DFT results

PBEsol predicts that Fe₂Pb (P6₃/mmc) (on the lattice of Fe2Ge) has a mean density of states in a window of roughly ±0.2 eV centred on E_F of 0.997 states/eV per atom, a spin polarization near the Fermi level of -46.77 % and a largest on-site spin moment of 2.111 Bohr magnetons.
r²SCAN gives AgAlTe₂ (R3m) a mean density of states in a window of roughly ±0.2 eV centred on E_F of 0.350 states/eV per atom and a mean Fermi velocity ⟨v_F⟩ of 6.499 10⁵ m/s.
LDA gives AgSnN (P6₃mc) (remark: doubtful) a mean density of states in a window of roughly ±0.2 eV centred on E_F of 0.045 states/eV per atom.
r²SCAN gives PtSi (P213) a mean density of states in a window of roughly ±0.2 eV centred on E_F of 0.196 states/eV per atom.
LDA predicts that MoFe (Cmme) has a mean density of states in a window of roughly ±0.2 eV centred on E_F of 0.782 states/eV per atom, a spin polarization near the Fermi level of -0.48 % and a largest on-site spin moment of 2.159 Bohr magnetons.
PBE gives Zr₂Ge₂TeO (P4mm) (at 7.5 GPa) (remark: doubtful: the average over energy may be far from the value at the Fermi level itself, and can even change the other way) a mean density of states in a window of roughly ±0.2 eV centred on E_F of 0.162 states/eV per atom.
PBE+rVV10L predicts that B1 ZrN has a mean density of states in a window of roughly ±0.2 eV centred on E_F of 0.335 states/eV per atom and a mean Fermi velocity ⟨v_F⟩ of 10.14 10⁵ m/s.
PBEsol predicts that ordered CdS₀.₅Se₀.₂₅Te₀.₂₅ (Pmmm) (remark: doubtful) has a mean density of states in a window of roughly ±0.2 eV centred on E_F of 0.163 states/eV per atom.
PBE gives Ni (Fm-3m) a mean density of states in a window of roughly ±0.2 eV centred on E_F of 1.646 states/eV per atom, a mean Fermi velocity ⟨v_F⟩ of 2.866 10⁵ m/s, a spin polarization near the Fermi level of -78.67 %, an arithmetic mean of the Voigt and Reuss shear moduli of 96.70 GPa, a modulus of elasticity (Hill average) of 250.1 GPa and an elastic stiffness c12 of 161.6 GPa. In experiments on it, the shear modulus is 77 GPa (annealed), the Young's modulus is 207 GPa (bulk) and the C12 is 147.3 GPa (single crystal, 293 K, adiabatic).
PBE predicts that WC-type MoC (+0.75% shear strain between [1-100] and [11-20]) has a mean density of states in a window of roughly ±0.2 eV centred on E_F of 0.212 states/eV per atom, a mean Fermi velocity ⟨v_F⟩ of 5.591 10⁵ m/s, an E_strain of 0.364 meV per atom and a shear stress σ_s of 1.475 GPa.
PBE+D3 gives NaCuO₂ (P4/mmm) a mean density of states in a window of roughly ±0.2 eV centred on E_F of 0.840 states/eV per atom and a mean Fermi velocity ⟨v_F⟩ of 2.586 10⁵ m/s.
WC predicts that ScNbCS (R3m) has a mean density of states in a window of roughly ±0.2 eV centred on E_F of 0.306 states/eV per atom and a mean Fermi velocity ⟨v_F⟩ of 3.096 10⁵ m/s.
LAK gives Mo₂Al (I4/mmm) a mean density of states in a window of roughly ±0.2 eV centred on E_F of 0.752 states/eV per atom and a mean Fermi velocity ⟨v_F⟩ of 3.691 10⁵ m/s.
WC predicts that TiCo (Pm-3m) (at 8 GPa) (remark: doubtful) has a mean density of states in a window of roughly ±0.2 eV centred on E_F of 1.135 states/eV per atom, a spin polarization near the Fermi level of 4.97 % and a largest on-site spin moment of 0.589 Bohr magnetons.
WC gives RuPbGeTaO6 (F-43m) a mean density of states in a window of roughly ±0.2 eV centred on E_F of 0.363 states/eV per atom, a spin polarization near the Fermi level of -39.07 % and a largest on-site spin moment of 0.615 Bohr magnetons.
BLYP gives ZrTaTi₂Si₄ (Pmmm) (-3.6% biaxial strain in the (100) plane) a mean density of states in a window of roughly ±0.2 eV centred on E_F of 0.579 states/eV per atom.